At the HSE06 level, silicon-site boron (next to 3 Ge and 1 Sn) in Si2GeSn (space group No. 166) (1 in 16) (remark: doubtful: it includes the strain energy of another functional's geometry) shows an energy of substitution of 1.5 eV.

At the r²SCAN+SOC level, the (010) surface of Sc2Ru3Al (space group Cmmm) (6.6 Å film) shows a surface energy of 2.1 J m-2.

According to MEAM (force field), CuAg8 (space group No. 148) (remark: without LO-TO splitting) has a maximum zone-center phonon frequency (no LO-TO splitting) of 164 1/cm.

At the HSE06 level, a SnNi2LaP(100) slab (space group No. 129) (8.5 Å film) shows a work function of 3.9 eV.

According to HSE06, UPt (space group Cmcm) (remark: doubtful: this method may have relaxed the cell to another structure than the given one) has a highest spin moment of any atom of 1.205 μB.

At the r²SCAN+SOC level, neutral antisite gold on the antimony sublattice in Ga2Au2Sb (space group No. 194) (30-atom cell, from the pure elements) shows a formation enthalpy of 0.0 eV.

According to rVV10, a 2D sheet of NpSeO5 (space group No. 11) (1 layer) has an avg. NN distance rNN of 1.758 angstrom, a geometric thickness (center to center of the outermost atoms) of 3.350 angstrom, a unit-cell edge length a of 4.335 angstrom and a cell length b of 9.480 angstrom.

At the BEEF-vdW level, ZnAgAu2 (space group No. 123) (remark: doubtful: it includes the strain energy of another functional's geometry) shows a heat of formation of -0.1 eV atom⁻¹.

According to HSE06, Pt6PdAl (space group P4/mmm) has a density of states within about 0.4 eV of the Fermi energy of 0.685 states/eV per atom.

At the MACE-MPA-0 (machine-learned potential) level, MnYCsBr6 (space group No. 149) shows a bulk elastic modulus of 15 GPa.

According to SG4, a Sn4Au4Cu3Ag(010) slab (space group No. 12) (19.6 Å film) (remark: doubtful: the k-mesh, or the interpolation on it, may be too coarse) has a density of states within about 0.2 eV of the Fermi energy of 0.432 states/eV per atom.

According to LDA, Ni substituting for Al (site 4 of 5) in In3Al5P8 (space group R3m) (1 in 20) (remark: doubtful: it includes the strain energy of another functional's geometry) has an energy of substitution of 2.6 eV.

According to HSE06@PBE, a neutral S interstitial in HfSSe (space group P3m1) (45-atom cell) has a computed width of the largest electronic gap close to EF of 1.111 eV and a computed gap between the highest occupied and lowest unoccupied levels of 1.111 eV.

At the HSE06 level, the (001) surface of Tl2TeCl2Br4 (space group C2/m) (12.1 Å film) shows an ionization potential of 6.8 eV.

At the r²SCAN level, neutral antisite magnesium on the nickel sublattice (site 2 of 2) in Ni2CuMg5O8 (space group No. 123) (32-atom cell) (remark: doubtful) shows a density of states within about 0.4 eV of the Fermi energy of 0.071 states/eV per atom, a spin polarization near EF of 70.11 %, a cell spin magnetic moment of 4.093 μB and a highest spin moment of any atom of 1.642 μB.

According to LDA, silver-site gold (4-fold site) in Al4ZnAg3Sr2 (space group No. 21) (1 in 9) has a density of states within about 0.4 eV of the Fermi energy of 0.465 states/eV per atom.

At the HISS level, HMnCl3 (space group No. 2) (remark: not the ground state) shows a computed energy band gap of 5.5 eV.

At the r²SCAN level, TiSc4N5 (space group No. 139) shows a heat of formation of -2.1 eV atom⁻¹.

According to mBEEF, tellurium-site bismuth (next to 3 Ti) in a sheet of Ti3ZrTe8 (1 in 24) (remark: doubtful) has a work function of 5.4 eV.

At the r²SCAN+SOC level, a neutral W-on-Ti antisite in TiTa2W5 (space group I4/mmm) (32-atom cell) shows a density of states within about 0.4 eV of the Fermi energy of 0.711 states/eV per atom.

At the DD-r²SCANH level, MnFrBr3 (space group No. 194) (remark: not the ground state) shows a computed width of the largest electronic gap close to EF of 5.614 eV, a computed gap between the highest occupied and lowest unoccupied levels of 5.614 eV and a highest spin moment of any atom of 4.602 μB.

According to BEEF-vdW, a neutral Pt vacancy (5-fold site) in BaPt2Ga2 (space group P4/nmm) (30-atom cell, from the pure elements) (remark: doubtful: it includes the strain energy of another functional's geometry) has a formation enthalpy of 2.2 eV.

According to r²SCAN, the (100) surface of V5Ir (space group Cmmm) (4.3 Å film) has a density of states within about 0.2 eV of the Fermi energy of 1.301 states/eV per atom.

According to r²SCAN, a Hf6C3N2O(100) slab (space group No. 12) (20.5 Å film) has an avg. NN distance rNN of 2.228 angstrom, a slab thickness between the outermost nuclei of 18.43 angstrom and a minimum atomic pair distance r_min of 2.122 angstrom.